DFT results

Within HSE06, the (110) surface of chalcopyrite SnZnN2 (thickness t = 8.4 Å) is found to have a mean distance to the nearest neighbour of 1.999 Å, a distance between the film's outermost nuclei of 6.913 Å and a shortest distance between two atoms of 1.908 Å.
Within HSE06, the (100) surface of CaRbCl3 (P4/mbm) (thickness t = 7.4 Å) is found to have a mean distance to the nearest neighbour of 2.774 Å, a distance between the film's outermost nuclei of 6.556 Å and a shortest distance between two atoms of 2.588 Å.
Within r2SCAN, the (11-20) surface of Ni2Co7 (P-31m) (thickness t = 8.5 Å) is found to have a mean distance to the nearest neighbour of 2.397 Å, a distance between the film's outermost nuclei of 7.595 Å and a shortest distance between two atoms of 2.365 Å.
Within HSE06, the (100) surface of Rb2N3I (P4/mbm) (thickness t = 12.4 Å) is found to have a mean distance to the nearest neighbour of 2.228 Å, a distance between the film's outermost nuclei of 10.74 Å and a shortest distance between two atoms of 1.160 Å.